Simulation summary

[PET-OMat-S (machine-learned potential)] ordered Mg₀.₅Cd₀.₅S₀.₅Se₀.₅ (P3m1): lowest optical-branch frequency at the BZ center (negative for an imaginary mode) = 59.40 cm⁻¹, lattice thermal conductivity (κxx + κyy + κzz)/3 at 300 K = 8.470 W/m·K, basal-plane (⊥ c) lattice thermal conductivity at T = 300 K = 9.270 W/m·K, κph ∥ c at 300 K = 6.869 W/m·K, average lattice thermal conductivity of the isotopically pure crystal at 300 K = 8.745 W/m·K
[MACE-MPA-0 (machine-learned potential)] Ba2CuAl2 (R-3m): lowest optical-branch frequency at the BZ center (negative for an imaginary mode) = 46.09 cm⁻¹